Formula & Space group & Theory & Result \\
\hline
intermetallic YPtZn4 & Cmcm, orthorhombic & r²SCAN & unscreened Drude plasma energy 4.84 eV; minimum unscreened ħω_p over polarizations 3.93 eV; lowest volume plasmon energy Ep 13.36 eV; localised surface plasmon Q factor (−ε1/ε2) for 633 nm light 1.0; solar energy absorption of an opaque layer 27 %; visible light transmittance of a 10 nm film 30 % \\
intermetallic La6CoRhIr2 & R3, rhombohedral & r²SCAN & unscreened Drude plasma energy 2.41 eV; minimum unscreened ħω_p over polarizations 2.28 eV; lowest volume plasmon energy Ep 9.81 eV; solar energy absorption of an opaque layer 46 %; visible light transmittance of a 10 nm film 25 %; width of the energy range where the principal components of Re ε differ in sign 0.00 eV \\
intermetallic ThMgZn & P-62m, hexagonal & r²SCAN & unscreened Drude plasma energy 1.93 eV; minimum unscreened ħω_p over polarizations 1.77 eV; lowest volume plasmon energy Ep 12.79 eV; localised surface plasmon Q factor (−ε1/ε2) for 633 nm light 0.76; solar energy absorption of an opaque layer 31 %; visible light transmittance of a 10 nm film 20 % \\
PrGa & Cmcm & r²SCAN & unscreened Drude plasma energy 2.92 eV; minimum unscreened ħω_p over polarizations 2.62 eV; lowest volume plasmon energy Ep 12.69 eV; solar energy absorption of an opaque layer 51 %; visible light transmittance of a 10 nm film 33 %; width of the energy range where the principal components of Re ε differ in sign 0.00 eV \\